Ti5Co4Al in No. 123 | EAM (force field) (remark: doubtful: it relaxed to a cell whose proportions differ from the given one's by over 8%) | GH 38.86 GPa | modulus of elasticity (Hill average) 105.1 GPa | elastic stiffness constant C11 165.0 GPa | elastic stiffness constant C12 75.41 GPa | elastic stiffness constant C13 113.3 GPa | elastic stiffness constant C33 136.6 GPa
Sc4Ti2Zn7 in No. 160 | MACE-MPA-0 (machine-learned potential) | GH 36.15 GPa | modulus of elasticity (Hill average) 93.96 GPa | largest normal-mode wavenumber at the simulation cell's Brillouin-zone center 197.8 cm-1 | mixing enthalpy with respect to R-3m Sc6Zn7 and R-3m Ti6Zn7 41.41 meV/atom | Poisson's ratio (Voigt–Reuss–Hill average) 0.300 | aggregate compressional wave velocity VP 4.834 km/s
BaSr5O6 in No. 12 | PBEsol | GH 54.56 GPa | modulus of elasticity (Hill average) 136.4 GPa | Poisson's ratio (Voigt–Reuss–Hill average) 0.250 | aggregate compressional wave velocity VP 5.552 km/s | vt (polycrystal) 3.205 km/s
Ti4Co16CuNi3 in No. 215 | EAM (force field) | GH 62.73 GPa | modulus of elasticity (Hill average) 165.9 GPa | largest normal-mode wavenumber at the simulation cell's Brillouin-zone center 447.8 cm-1 | mixing enthalpy with respect to F-43m TiCo4Cu and F-43m TiCo4Ni -0.033 meV/atom | Poisson's ratio (Voigt–Reuss–Hill average) 0.323 | aggregate compressional wave velocity VP 5.611 km/s
BaRuPtO6 in No. 149 | MACE-MPA-0 (machine-learned potential) | GH 30.48 GPa | modulus of elasticity (Hill average) 81.72 GPa | elastic stiffness constant C11 160.3 GPa | elastic stiffness constant C12 88.72 GPa | elastic stiffness constant C13 50.80 GPa | elastic stiffness constant C33 103.5 GPa
Zn3CdHg2S6 in No. 1 | Stillinger-Weber (force field) | GH 25.13 GPa | modulus of elasticity (Hill average) 67.38 GPa | largest normal-mode wavenumber at the simulation cell's Brillouin-zone center 449.6 cm-1 | mixing enthalpy with respect to Cmc21 Cd2HgS3 and Cmc21 Zn2HgS3 4.681 meV/atom | Poisson's ratio (Voigt–Reuss–Hill average) 0.341 | aggregate compressional wave velocity VP 4.309 km/s
Zn3HgSe2Te2 in No. 38 | r2SCAN | GH 21.90 GPa | modulus of elasticity (Hill average) 57.70 GPa | Poisson's ratio (Voigt–Reuss–Hill average) 0.318 | aggregate compressional wave velocity VP 3.635 km/s | vt (polycrystal) 1.879 km/s | θD^el 208.5 K
Ni12Sn3Bi in No. 123 | PET-OMat-S (machine-learned potential) | GH 67.10 GPa | modulus of elasticity (Hill average) 176.3 GPa | elastic stiffness constant C11 228.3 GPa | elastic stiffness constant C12 123.6 GPa | elastic stiffness constant C13 123.1 GPa | elastic stiffness constant C33 226.3 GPa